Cd3Zn3Se2Te4 (P3m1) (+3% uniaxial strain along [1-100]) was studied in Stillinger-Weber (force field), where its V/N equals 29.2 Å³/atom.

Bi4TeSe3 (R-3m) (+1% biaxial strain in the (0001) plane) was studied in LDA, where its V/N equals 28.1 Å³/atom.